formula, case, theory, remark, ionization energy [eV]
ZrSSe, atomically thin sheet, BLYP, doubtful, 5.58
niobium rhenium sulfide NbReS₄, atomically thin sheet, DFT (PBE), -, 5.71
Ge2Bi3SbTe8, "sheet, +3% biaxial strain in its plane", DFT (PBEsol), -, 5.26
Bi₂S₃ (bismuth trisulfide), "atomically thin sheet, -2% equibiaxial in-plane strain", PBEsol+D3(BJ), -, 5.63
CdMnCl4, sheet, DFT (PBE), -, 6.51
ordered MoS₀.₅Se₁.₅, atomically thin sheet, DFT (PBE), doubtful, 5.33
gallium indium selenide GaInSe₃, atomically thin sheet, DFT (r2SCAN), -, 6.26
InSe, "sheet, +4% uniaxial strain along a shortest lattice vector, other dimensions held", rSCAN, -, 5.61
BiSbBr₆, atomically thin sheet, PBE+D3(BJ), -, 6.76
AuCl, "sheet, -1% biaxial strain in its plane", PBE+D3, -, 5.66
SnPt₂SSe₅, atomically thin sheet, DFT (PBE), doubtful, 5.58
BiSbTe₃, "atomically thin sheet, uniaxial ΔL/L0 = +0.75% along the in-plane direction orthogonal to a shortest lattice vector", DFT-LDA, -, 4.56